- gas-phase reaction SnH2(PH3) → SnH2 + PH3: a collision-limit estimate on ωB97M(2)//PBE0-D3(BJ) (remark: not checked against measurements) upper-bound log10 k(p→∞) at 200 °C, with k in s⁻¹ 9.4, upper-bound log10 k(p→∞) at 300 °C, with k in s⁻¹ 10.6, upper-bound log10 k(p→∞) at 400 °C, with k in s⁻¹ 11.3
- iridium [Fm-3m], H atoms randomly occupying interstitial sites, defect-to-lattice-site ratio 2.9:100, frozen ions, orientationally averaged: r2SCAN + Kubo-Greenwood on PBEsol geometries (remark: not checked against measurements; the extrapolation to zero broadening is over 20% unsure; spin-orbit coupling, which is left out, would probably raise it) residual resistivity ρ_0 0.68 μΩ·cm, residual electrical resistivity normalized by defect concentration 0.24 μΩ cm per % of sites
- β-silicon nitride [P6_3/m], Si_N–O_i, most favourable atomic arrangement for each defect charge: HSE06 (remark: not checked against measurements) relaxation volume in charge state -1 with the Fermi level at the valence band maximum 16.1 Å³, relaxation volume of the defect with charge -1, electron chemical potential at the CBM 13.9 Å³, gradient of formation energy against tensile biaxial strain, (001) plane, charge -1, p-type limit (E_F at VBM) -293 meV/%, lowest slope of formation energy vs. tensile strain among defect orientations, uniaxial stress along [100], charge -1, Fermi level at the valence band maximum -104 meV/%, upper limit over orientations of the formation energy vs. tensile strain slope, uniaxial stress along [100], charge -1, Fermi energy at the valence band edge -71 meV/%
- one additional Zn atom in normal-density a-SiO2 (bond-switching model), total charge 0, sample mean over the set of cells: r2SCAN+rVV10 on r2SCAN geometries (remark: not checked against measurements; the glass is a bond-switching model) ΔE‡ for 10 Å migration from the lowest-energy site 1.00 eV
- wurtzite Al0.75Sc0.25N with Zn on 6.25% of the cation sites and compensating vacancies on 2.08% of the N sites, stress-free, one quasi-random Al33Sc12Zn3N47 cell: r2SCAN longitudinal wave velocity along the c axis at constant electric displacement 8.98 km s⁻¹
- cluster of 6 Al atoms on adsorbate-free tetragonal W2N(001) isostructural with β-Mo2N, lowest-energy 3D or upright configuration: PBEsol (remark: the surface is metastable, as it has a lower form) shortest intracluster Al–Al distance 2.56 Å, nearest-neighbour distance to surface N 1.98 Å, cluster charge by Bader (QTAIM) partitioning 3.58 e, cluster-projected net spin moment, Hirshfeld scheme 0.0 Bohr magnetons, adhesion energy of the cluster to the support, without cluster relaxation energy (positive = attractive) 15.82 eV
- (Hf, C)-codoped AlN in the layered hexagonal structure (buckling fixed at zero, 8.33% cation and 8.33% anion substitution, respectively), σ = 0, single SQS configuration, Al44Hf4C4N44: r2SCAN+rVV10 (remark: not checked against measurements) cell parameter a 3.334 Å, c lattice parameter 4.237 Å
- bare Mo(110) slab, surface Mo atom (bonded to 10 Mo, and to Cl and Si of the adsorbate; 0.2 Å above the adsorbate-free surface's top heavy atom; one of 2 alike) beside reacted Si(nPr)Cl3 (split into C3H7Si (on Mo) and 3 × Cl (on Mo)), adsorbate coverage of 0.89 per nm²: r2SCAN+rVV10 (remark: other products may be lower) shortest Mo–Mo bond length 2.66 Å, d_max(Mo–Mo) 3.24 Å, distance from surface Mo to the bonded Cl atom of the adsorbate 2.52 Å, distance from surface Mo to the bonded Si atom of the adsorbate 2.67 Å
- the gas-phase reaction Ta(iPr)Cl4 → TaCl4 + iPr: CCSD(T)//PBE0-D3(BJ) bond dissociation enthalpy at 298 K 205.4 kJ/mol
- gaseous SnF2(OH)2⁺, doublet, cation of: difluorodihydroxotin: ωB97X-D3(BJ) Sn–F distance (center to ligand) 1.851 Å, Sn–O distance (center to ligand) 1.990 Å, ∠F–Sn–F 119 degrees, F-Sn-O bond angle (min.) 113 degrees, maximum F-Sn-O angle 117 degrees, ∠O–Sn–O 70 degrees
- silicon carbide [P6_3mc], C-site O at the C-core 30° partial (Shockley type, basal plane), 4H polytype, Burgers vector 1/3⟨1-100⟩, line along ⟨11-20⟩, glide plane (0001), core structure: glide set, with its core atoms paired along the line, one defect per 12.3 Å of line: HSE06 on r2SCAN geometries (remark: the same calculation in r2SCAN missed its lab check in Si) binding energy to the dislocation (positive = attractive) for a mid-gap Fermi level, charge state 0 at the core and +2 in the bulk 3.39 eV, defect–dislocation binding energy for q = +1, positive for attraction 3.70 eV, defect–dislocation binding energy for q = 0, positive for attraction 4.69 eV
- gaseous GeH2Me, name: dihydrido(methyl)germanium: ωB97M-V//ωB97X-D3(BJ) germanium 4p content of the orbital containing the added electron in the relaxed negative ion 66 %, germanium 4s content of the orbital containing the added electron in the relaxed negative ion 18 %, hydrogen 1s content of the orbital containing the added electron in the relaxed negative ion 10 %, carbon 2p content of the orbital containing the added electron in the relaxed negative ion 5 %, rms radius of the added electron's orbital at the anion equilibrium geometry 1.8 Å
- F_Co defect 4.3 Å beneath the Co/Si-terminated (100) surface of CoSi: BEEF-vdW on rescaled rev-vdW-DF2 geometries (remark: the same calculation in rev-vdW-DF2 missed its lab check on pure metals; the clean slab may be magnetic) formation energy of substitutional F on the Co site, with μ_F from gas-phase HF − ½ H2 and μ_Co from ferromagnetic bulk Co 3.98 eV
- GeO2 (amorphous), reaction Ge-O + HF → Ge-F + H-O of one molecule with one Ge-O bond, at the bond with the lowest-energy activated complex found: rev-vdW-DF2 on r2SCAN+rVV10 geometries (remark: barely checked against measurements; a learned potential made the glass; probably about 0.2 eV too low, to judge by coupled cluster on molecules; the attacked bond doesn't fully break) E_TS − E(lowest state of the molecule beside the bond) 0.38 eV
- monoclinic zirconium oxide [P2_1/c], Cu_Zr, most favourable atomic arrangement for each defect charge: HSE06 (remark: the supercell may bias an open shell's anisotropy; not checked against measurements) formation energy change ΔE_form at the VBM for defect charge -2 and a -1.5% hydrostatic change in cell volume 44 meV, formation energy change ΔE_form at the VBM for defect charge -2 and a +1.5% hydrostatic change in cell volume -35 meV, E_form(ε_biax = -2%) − E_form(ε_biax = 0), (001) plane, q = -2, E_F = E_V 336 meV, E_form(ε_biax = +2%) − E_form(ε_biax = 0), (001) plane, q = -2, E_F = E_V -218 meV, formation energy relative to the unstrained crystal at -1% strain under [100] uniaxial stress, charge -2, Fermi energy at the valence band edge 59 meV, formation energy relative to the unstrained crystal at +1% strain under [100] uniaxial stress, charge -2, Fermi energy at the valence band edge -65 meV
- zinc-blende GaAs [F-43m], Ga on As's site, charge -1, spin 1/2, about C3v symmetry, nucleus: Ga with 4 As at 2.46 Å, 6.23 Å from the atom with the most spin, mean of 3 alike: r2SCAN on HSE06 geometries spin density integrated over the atom's Voronoi cell 0.018 electrons
- c-indium sesquioxide, N_i, charge 0, C1 symmetry, local vibrational mode: the 3rd highest of 3, in a phonon gap: r2SCAN fraction of the mode's kinetic energy localized on the defect's N atom 0.42, fractional contribution of a nearby oxygen atom to the kinetic energy of the mode (greater of 2 such contributions) 0.12, modal KE fraction (nearby O, lower value of 2) 0.08, fractional contribution to the kinetic energy of the mode from one indium atom located 2.16 Å from the defect nitrogen 0.05, fractional contribution to the kinetic energy of the mode from one indium atom located 2.13 Å from the defect nitrogen 0.03, displacement angle θ relative to ⟨111⟩ (defect N) 13 degrees
- bare Cu(111) slab, O atom (bonded to H and C) of intact adsorbed HCOOH, adsorbate coverage of 1.14 per nm²: RPBE ΔSCF on r2SCAN+rVV10 geometries binding energy E_b of the oxygen 1s level with respect to the Fermi energy after calibration to one experimental line 533.53 eV
- uncovered TiN(100) compared with amorphous SiO2 having an OH density of 4.1 nm⁻², initial uptake of WF6 after the inhibitor acetylacetone (enol) (100 Pa; a layer with a one-molecule gap in each cell wherever it stays), P_prec = 10 Pa: transition-state theory on rev-vdW-DF2//r2SCAN+rVV10 (no better than guessing on published processes) (remark: this method missed its lab check on sticking probabilities; first steps on ideal surfaces, not a film's selectivity; one patch of a glass that a learned potential made; the slab has a lower form; this approach missed its lab check on selectivity; uptake on TiN(100) is rough) log₁₀(r(TiN(100))/r(SiO2)), T = 250 °C 7.0, log₁₀(r(TiN(100))/r(SiO2)), T = 400 °C 6.0, log₁₀(r(TiN(100))/r(SiO2)), T = 550 °C 5.2
- gas-phase reaction AlMe2(NEt2) → AlMe(NEt2) + Me: PBE0-D3(BJ) reactant Al-C distance to the leaving group 1.956 Å, total Wiberg-Mayer bond order to the leaving ligand 0.83, relaxed bond stiffness (inverse compliance) of the bond being cleaved 228 N/m, Σq_Bader over the atoms of the leaving ligand, reactant state -0.76 e, ΔE_elec for dissociation into unrelaxed fragments 388 kJ/mol
- substrate-free Hf0.5Zr0.5O2 film with a thickness of 6 cation layers, cut parallel to the (001) plane of the polar Pca21 crystal, c-axis polarization, alternating hafnium and zirconium planes, uptake of 3 H2O per face, negative face gaining 1 H⁺ from the positive face, both per 26 Å² cell: one-shot HSE06 on r2SCAN+rVV10 orbitals and geometries (remark: not checked against measurements) surface energy per unit area (mean of both faces, relative to the crystal and free H2O at 0 K) -0.37 J/m², formation energy relative to monoclinic P21/c bulk and gas-phase H2O at 0 K -35.9 meV per cation, energy of the parent bulk crystal relative to the bulk monoclinic (P21/c) phase 66.7 meV per cation
- amorphous In-Ga-Zn oxide (In:Ga:Zn = 2:1:2), Zn atom (bonded to 4 O at 1.94 to 2.08 Å), defect-free, quenched sample 4: HSE06 on r2SCAN geometries (remark: such values missed their lab check; a learned potential made the glass) ⁶⁷Zn quadrupole coupling C_Q (eQV_zz/h) -26.3 MHz
- adsorbed BH2Cl on W(110): detailed balance with unit sticking on rev-vdW-DF2 (remark: this method missed its lab check on binding energies) log10 of the rate constant for desorption in s⁻¹ at 200 °C -12.7, log10 of the rate constant for desorption in s⁻¹ at 300 °C -7.5, log10 of the rate constant for desorption in s⁻¹ at 400 °C -3.9
- La-doped tetragonal (P42/nmc) ZrO2 with La on 6.25% of cation sites and compensating vacancies on 1.56% of O sites, -1% biaxial strain relative to the polar phase's (111) plane, lowest-energy orientation for this phase, one Zr30La2O63 SQS cell: PBEsol (remark: the same calculation in r2SCAN+rVV10 missed its lab check; functionals disagree widely) mean static k value at fixed strain 93.8, static permittivity normal to the film at fixed strain, with its fourfold axis at about 55° to the film's normal 136.2, lowest principal clamped static permittivity ε^S 22.8, second-largest principal static permittivity at constant strain 54.0, largest eigenvalue of the static dielectric tensor at fixed strain 204.6